Computed values

Within HSE06, F on O's site next to Si on Hf's site in HfO2 (space group Pca21) (charge 0, spin 1/2, on the O site with 3 Hf at a mean 2.10 Å, about C1 symmetry, nucleus: F with 2 Hf at 2.07 to 2.17 Å, part of the defect, 2.63 Å from the atom with the most spin) (remark: this charge is never the stable one; the electron may be partly the host's own; in a test radical the isotropic part was over 25% off the all-electron value) is found to have a smallest-magnitude ¹⁹F HFC tensor principal component of 212 MHz, an intermediate-magnitude principal value of the ¹⁹F hyperfine tensor of 213 MHz, a principal value of A(¹⁹F) with the largest magnitude of 300 MHz and a core-electron contribution A_1c to the ¹⁹F Fermi contact term of -14.4 MHz.
A C atom (in C3H9ClSbSeSi; bonded to 3 H and Si; one of 3 alike) of the adsorbed product of the step O-SbCl2* + Se(SiMe3)2 → O-SbCl(Se(SiMe3))* + SiMe3Cl (earlier: SbCl3 binds at O-H and loses Cl as HCl) on α-cristobalite SiO2(101) slab with single (Q3) silanols at a coverage of 4.9 nm⁻² (coverage 0.61 per nm²) was studied in r2SCAN+rVV10 (remark: the product may have lower forms), where its C–H bond length equals 1.09 Å, its C–Si bond length equals 1.86 Å and its vertical position with respect to the top non-H surface atom prior to adsorption equals 4.1 Å.
Within r2SCAN, an ordered alloy with Al substituting for 1 of 8 In atoms in InP (space group F-43m) (neutral In7AlP8 cell of symmetry F-43m, in shear on (111) along [11-2], other stresses relaxed) is found to have a separation of the indium–phosphorus neighbours most extended by the load when sheared to 38.5% strain of 2.703 Å, a separation of the indium–phosphorus neighbours most extended by the load when sheared to 42% strain of 2.723 Å and a separation of the indium–phosphorus neighbours most extended by the load when sheared to 45.5% strain of 2.744 Å.
O abstraction from HCOOH* forming CHOH* and O* on Ir(111) functionalized with 1.9 acac per nm² (1.61 nm² cell, acac: acetylacetonate) was studied in r2SCAN+rVV10//rev-vdW-DF2 (remark: not checked against measurements), where its reaction energy with each species adsorbed separately equals 0.05 eV.
Within r2SCAN ΔSCF on r2SCAN+rVV10 geometries, a C atom (bonded to 3 H and N; one of 8 alike) of intact adsorbed Ti(NMe2)4 on pristine W(110) (coverage 0.88 per nm²) (remark: not checked against measurements; at best metastable, as a reacted form is lower) is found to have an initial-state part of the C 1s shift (relative to C bonded to 3 H and N in gaseous Ti(NMe2)4, a mean over 8 such atoms, after adding the adsorbate-free surface's work function) of 1.81 eV.
Within r2SCAN+rVV10, Si(111), with one OH on each top Si atom, after replacing 7.8 OH per nm² by F (1.15 nm² cell) is found to have a mean Bader charge of added F bonded to 1 Si of -0.86 e and a mean length of the F-Si bonds formed by added F with Si coordination number 1 of 1.602 Å.
the gas-phase protolysis GeH2I2 + HI → GeHI3 + H2 was studied in transition-state theory with Eckart tunneling on PBE0-D3(BJ)//ωB97X-D3(BJ) (remark: the same calculation in ωB97M-V missed its lab check on rates), where its log10 of the high-pressure-limit rate constant (cm³ molecule⁻¹ s⁻¹) at 100 °C equals -33.0, its log10 of the high-pressure-limit rate constant (cm³ molecule⁻¹ s⁻¹) at 200 °C equals -28.8, its log10 of the high-pressure-limit rate constant (cm³ molecule⁻¹ s⁻¹) at 300 °C equals -26.0 and its log10 of the high-pressure-limit rate constant (cm³ molecule⁻¹ s⁻¹) at 400 °C equals -24.0.
Within optB88-vdW//rev-vdW-DF2, the reaction AlCl3* → AlCl2* + Cl* on Al-terminated γ-TiAl(110) precovered with 4.4 N(CH3)2 per nm² (1.37 nm² cell) (remark: the same calculation in rev-vdW-DF2 missed its lab check on clean surfaces' barriers; the saddle has no imaginary mode on a rigid slab; the layer rearranges into a higher form than its reference, and a lower one may exist; it binds differently on the clean surface) is found to have a difference in gas-referenced transition-state energy between the covered and clean surfaces (covered − clean) of 1.04 eV.
Antimony diffusing by the vacancy mechanism in orthorhombic Ni2Si (space group Pnma) (starting from Sb on Ni's site and a vacancy of Ni, whose lowest pair has Sb moved to Si's site, axes b < a < c) was studied in PBEsol on r2SCAN geometries (remark: not checked against measurements; an upper bound; activation energies built on it missed their lab check), where its migration barrier E_m (∥ [010]) equals 1.61 eV, its upper bound on E_m for in-plane migration in (001) equals 1.65 eV, its upper limit on the migration energy for diffusion in all three dimensions equals 1.71 eV and its E_saddle,max (solute hops) − E_min (solute–vacancy pair) equals 1.20 eV.
An ordered alloy with Si substituting for 1 of 8 Ga atoms in GaN (space group P63mc) (wurtzite structure, neutral Ga7SiN8 cell of symmetry P3m1) was studied in RPBE, where its lattice constant a_avg expressed for the parent unit cell equals 3.236 Å and its average lattice constant ⟨c⟩ in terms of the host cell equals 5.287 Å.
Ga-site Sn at the 30° As-core Shockley partial in cubic GaAs (space group F-43m) (Burgers vector 1/6⟨112⟩, line along ⟨110⟩, glide plane (111), core structure: glide set, with its core atoms paired along the line, one defect per 16.0 Å of line) was studied in HSE06 on r2SCAN geometries (remark: not checked against measurements; includes the potential of a charged line, which depends on the cell), where its Fermi level above the bulk VBM at which the defect at the core changes between charge states +1 and -1 equals 0.66 eV.
atomic H on MeCp-precovered (1.9 nm⁻²) Ru(0001) (1.59 nm² cell) was studied in optB88-vdW//rev-vdW-DF2 (remark: the same calculation in rev-vdW-DF2 missed its lab check on clean surfaces), where its ΔE_form, H2(g) reference equals -0.58 eV.